hybrid DFT (HSE06) predicts that a sheet of In4S5Br (far pair) (remark: doubtful) has a valence band maximum below the vacuum level of 4.6 eV.
r2SCAN+D4 predicts that the (100) surface of Hg3Zn2Te5 (Imm2) (8.9 Å film) has a valence band maximum below the vacuum level of 5.2 eV.
DFT (r2SCAN) gives Rb2AgVSe4 (100) (Fddd, #70) (t_film = 7.4 Å) a valence band maximum below the vacuum level of 4.1 eV.
DFT (r2SCAN) gives InBiTe2 (11-20) (R3m, #160) (t_film = 11.0 Å) a valence band maximum below the vacuum level of 4.5 eV.
DFT (r2SCAN) gives CsPO2H2 (010) (Pnma, #62) (t_film = 9.9 Å) a valence band maximum below the vacuum level of 5.7 eV.
HSE03 predicts that a nanosheet of TiSnPt2Se8 has a valence band maximum below the vacuum level of 5.7 eV.
DFT (r2SCAN) predicts that a sheet of CaOCl has a valence band maximum below the vacuum level of 7.7 eV.
DFT (PBEsol) gives the (100) surface of stannite Ag2CdGeSe4 (I-42m) (8.8 Å film) a valence band maximum below the vacuum level of 5.6 eV.
DFT-LDA gives a (010) thin film of Ag2PdF4 (ca. 9 Å thick, in the ordered crystal's own setting, outermost F sites occupied by H) a valence band maximum below the vacuum level of 6.0 eV.
hybrid DFT (HSE06) predicts that cobalt tellurite (100) (Pnma, #62) (t_film = 12.0 Å) (remark: not the ground state) has a valence band maximum below the vacuum level of 7.0 eV.
hybrid DFT (HSE06) gives the (100) surface of Y3Sc2InN6 (C2/m) (15.0 Å film) a valence band maximum below the vacuum level of 3.5 eV.
DFT (r2SCAN) predicts that LiC2HO2 (010) (P-1, #2) (t_film = 9.4 Å) has a valence band maximum below the vacuum level of 6.6 eV.
rSCAN gives the (100) surface of Y2VAsO8 (I-4m2) (3.5 Å film) a valence band maximum below the vacuum level of 7.5 eV.
DFT (r2SCAN) gives KAuSe (010) (Cmcm, #63) (t_film = 8.1 Å) a valence band maximum below the vacuum level of 4.7 eV.
DFT (PBEsol) predicts that SnSi4C (100) (Imm2, #44) (t_film = 3.6 Å) has a valence band maximum below the vacuum level of 5.1 eV.
DFT (r2SCAN) predicts that PbVAsO6 (11-20) (P312, #149) (t_film = 7.5 Å) has a valence band maximum below the vacuum level of 7.1 eV.
DFT-LDA predicts that Ca2NbN3 (001) (C2/c, #15) (t_film = 7.9 Å) has a valence band maximum below the vacuum level of 3.4 eV.
DFT (r2SCAN) gives KHfO3 (010) (C2/c, #15) (t_film = 11.4 Å) a valence band maximum below the vacuum level of 2.1 eV.
vdW-DF3-opt1 gives Bi3AsSe3 (010) (P21/m, #11) (t_film = 10.5 Å) a valence band maximum below the vacuum level of 4.9 eV.
hybrid DFT (HSE06) predicts that the (110) surface of SbPS4 (C2221) (5.4 Å film) has a valence band maximum below the vacuum level of 6.6 eV.
DFT (r2SCAN) predicts that lead(II) oxide (001) (P212121, #19) (t_film = 13.0 Å) has a valence band maximum below the vacuum level of 4.7 eV.
DFT (PBEsol) gives the (010) surface of SrSnS2 (Pmn21) (11.8 Å film) a valence band maximum below the vacuum level of 2.9 eV.
vdW-DF-cx predicts that KHBr2 (11-20) (P63/mmc, #194) (t_film = 10.2 Å) has a valence band maximum below the vacuum level of 6.4 eV.
hybrid DFT (HSE06) predicts that CsRbHOCl (010) (Cm, #8) (t_film = 8.6 Å) has a valence band maximum below the vacuum level of 4.9 eV.